compound  symmetry  experiment  method  shear modulus [GPa]  Young's modulus [GPa]  Poisson ratio  density [g/cm³]  hydrostatic bulk modulus [GPa]  universal anisotropy index
BaBe(PO4)F  Cc  BaBe(PO4)F (babefphite): density 4.31 g/cm³  DFT (r2SCAN)  41.6  106  0.28  4.34  78.3  0.24
CaNiAuSi2  I-4m2  -  DFT (r2SCAN)  49.1  129  0.31  6.89  111  0.37
Fe2NiB  Pnma  -  DFT (r2SCAN)  89.0  233  0.31  7.70  202  0.87
BaSrCa2Pd  P4/mmm  -  DFT (r2SCAN)  11.6  29.6  0.28  3.29  22.1  0.01